First-principles data

Formula & Symmetry & Case & Method & net magnetic moment μ [Bohr magnetons per atom] \\
\hline
tetragonal Ru$_2$CoAl$_3$(100) slab & P4/nmm & slab thickness = 4.1 Å & DFT-HSE06 & 0.38 \\